GaFeCrTi in F-43m, No. 216; r2SCAN shifted to the HSE06 gap; α at 589 nm (direct transitions only): 5.0 per μm; ideal PCE at 0.5 μm absorber thickness (direct transitions only): 8.8 %
RhZnSr2O6 in Fm-3m, No. 225; r2SCAN shifted to the HSE06 gap; α at 589 nm (direct transitions only): 38 per μm; ideal PCE at 0.5 μm absorber thickness (direct transitions only): 26.1 %
RuRbFr2F6 in Fm-3m, No. 225; r2SCAN shifted to the HSE06 gap; α at 589 nm (direct transitions only): 0.00 per μm; ideal PCE at 0.5 μm absorber thickness (direct transitions only): 0.0 %
Ca6Si2NF in Fm-3m, No. 225; r2SCAN shifted to the HSE06 gap; α at 589 nm (direct transitions only): 25 per μm; ideal PCE at 0.5 μm absorber thickness (direct transitions only): 22.1 %
Cs2SbCl7 in Fm-3m, No. 225; r2SCAN+rVV10 shifted to the HSE06 gap; α at 589 nm (direct transitions only): 42 per μm; ideal PCE at 0.5 μm absorber thickness (direct transitions only): 18.0 %
cubic perovskite CsCdBr3 in Pm-3m; r2SCAN+rVV10 shifted to the HSE06 gap; α at 589 nm (direct transitions only): 0.00 per μm; ideal PCE at 0.5 μm absorber thickness (direct transitions only): 9.9 %
ordered In0.125Ga0.875Sb in F-43m, No. 216; r2SCAN+rVV10 shifted to the HSE06 gap; α at 589 nm (direct transitions only): 24 per μm; ideal PCE at 0.5 μm absorber thickness (direct transitions only): 18.0 %
Pu3K4RbO12 in Im-3m, No. 229; r2SCAN shifted to the HSE06 gap; α at 589 nm (direct transitions only): 0.00 per μm; ideal PCE at 0.5 μm absorber thickness (direct transitions only): 10.2 %
ordered Hg0.25Cd0.75Te in P-43m, No. 215; r2SCAN shifted to the HSE06 gap with spin–orbit coupling; α at 589 nm (direct transitions only): 8.3 per μm; ideal PCE at 0.5 μm absorber thickness (direct transitions only): 26.1 %
cubic perovskite cesium tin chloride; r2SCAN shifted to the HSE06 gap with spin–orbit coupling; α at 589 nm (direct transitions only): 7.6 per μm; ideal PCE at 0.5 μm absorber thickness (direct transitions only): 22.6 %
SnRa2 in Fm-3m, No. 225; r2SCAN shifted to the HSE06 gap; α at 589 nm (direct transitions only): 36 per μm; ideal PCE at 0.5 μm absorber thickness (direct transitions only): 1.9 %
AuAsF6 in Ia-3, No. 206; r2SCAN shifted to the HSE06 gap with spin–orbit coupling; α at 589 nm (direct transitions only): 0.066 per μm; ideal PCE at 0.5 μm absorber thickness (direct transitions only): 11.3 %
MoTl2KF6 in Fm-3m, No. 225; r2SCAN+U shifted to the HSE06 gap; α at 589 nm (direct transitions only): 0.00 per μm; ideal PCE at 0.5 μm absorber thickness (direct transitions only): 2.3 %
RuPrBa2O6 in Fm-3m, No. 225; r2SCAN shifted to the HSE06 gap; α at 589 nm (direct transitions only): 0.00 per μm; ideal PCE at 0.5 μm absorber thickness (direct transitions only): 5.0 %
Fr2PbCl6 in Fm-3m; r2SCAN+rVV10 shifted to the HSE06 gap; α at 589 nm (direct transitions only): 0.00 per μm; ideal PCE at 0.5 μm absorber thickness (direct transitions only): 7.3 %
Ru2Tm2O7 in Fd-3m, No. 227; r2SCAN shifted to the HSE06 gap; α at 589 nm (direct transitions only): 9.4 per μm; ideal PCE at 0.5 μm absorber thickness (direct transitions only): 21.4 %
Cu2S (copper(I) sulfide) in Pn-3m, No. 224; r2SCAN shifted to the HSE06 gap; α at 589 nm (direct transitions only): 0.00 per μm; ideal PCE at 0.5 μm absorber thickness (direct transitions only): 9.7 %
Nb2Sn2O7 in Fd-3m, No. 227; r2SCAN shifted to the HSE06 gap; α at 589 nm (direct transitions only): 39 per μm; ideal PCE at 0.5 μm absorber thickness (direct transitions only): 22.9 %
Pa2Ce2O7 in Fd-3m, No. 227; r2SCAN shifted to the HSE06 gap; α at 589 nm (direct transitions only): 28 per μm; ideal PCE at 0.5 μm absorber thickness (direct transitions only): 28.7 %
BiIrTi in F-43m, No. 216; r2SCAN shifted to the HSE06 gap; α at 589 nm (direct transitions only): 8.0 per μm; ideal PCE at 0.5 μm absorber thickness (direct transitions only): 31.4 %
SnNa8P4 in Fd-3m, No. 227; r2SCAN shifted to the HSE06 gap; α at 589 nm (direct transitions only): 7.4 per μm; ideal PCE at 0.5 μm absorber thickness (direct transitions only): 31.4 %
MgLiNaGe in F-43m, No. 216; r2SCAN shifted to the HSE06 gap; α at 589 nm (direct transitions only): 23 per μm; ideal PCE at 0.5 μm absorber thickness (direct transitions only): 2.2 %
TiCu3LiSe4 in P-43m, No. 215; r2SCAN shifted to the HSE06 gap; α at 589 nm (direct transitions only): 0.00 per μm; ideal PCE at 0.5 μm absorber thickness (direct transitions only): 7.2 %
MoNp3K4O12 in Im-3m, No. 229; r2SCAN shifted to the HSE06 gap; α at 589 nm (direct transitions only): 0.00 per μm; ideal PCE at 0.5 μm absorber thickness (direct transitions only): 13.3 %
AuCa2As in Fm-3m, No. 225; r2SCAN shifted to the HSE06 gap with spin–orbit coupling; α at 589 nm (direct transitions only): 64 per μm; ideal PCE at 0.5 μm absorber thickness (direct transitions only): 0.1 %
Ba2FeRuO6 in Fm-3m; r2SCAN+U shifted to the HSE06 gap; α at 589 nm (direct transitions only): 0.00 per μm; ideal PCE at 0.5 μm absorber thickness (direct transitions only): 10.5 %
InAuZr in F-43m, No. 216; r2SCAN shifted to the HSE06 gap; α at 589 nm (direct transitions only): 51 per μm; ideal PCE at 0.5 μm absorber thickness (direct transitions only): 19.3 %
MnRh2O4 in Fd-3m; r2SCAN+U shifted to the HSE06 gap; α at 589 nm (direct transitions only): 0.00 per μm; ideal PCE at 0.5 μm absorber thickness (direct transitions only): 7.7 %
ZrRb2At6 in Fm-3m, No. 225; r2SCAN shifted to the HSE06 gap with spin–orbit coupling; α at 589 nm (direct transitions only): 24 per μm; ideal PCE at 0.5 μm absorber thickness (direct transitions only): 30.3 %
CrLuBa2O6 in Fm-3m, No. 225; r2SCAN+U shifted to the HSE06 gap; α at 589 nm (direct transitions only): 15 per μm; ideal PCE at 0.5 μm absorber thickness (direct transitions only): 27.0 %
Ru2Ga2Cu3CaO12 in Pn-3, No. 201; r2SCAN shifted to the HSE06 gap; α at 589 nm (direct transitions only): 19 per μm; ideal PCE at 0.5 μm absorber thickness (direct transitions only): 26.0 %
Zr3N4 (zirconium(IV) nitride) in Fd-3m, No. 227; r2SCAN shifted to the HSE06 gap; α at 589 nm (direct transitions only): 0.92 per μm; ideal PCE at 0.5 μm absorber thickness (direct transitions only): 16.6 %